DFT results

Task: estimate the r2SCAN result for intermetallic BaIn₂ [Imma, #74].
Answer: intrinsic resistivity at 300 K 45.0 μΩ·cm

Task: estimate the r2SCAN result for pentacopper silicide (Cu₅Si) [P-62m, #189].
Answer: intrinsic resistivity at 300 K 6.8 μΩ·cm

Q: What does PBEsol + SOC give for NiSbSe [P2₁3, #198]?
A: The intrinsic resistivity at 300 K is 30.0 μΩ·cm.

Task: estimate the r2SCAN result for intermetallic LaRhIn₅ [P4/mmm, #123].
Answer: intrinsic resistivity at 300 K 14.0 μΩ·cm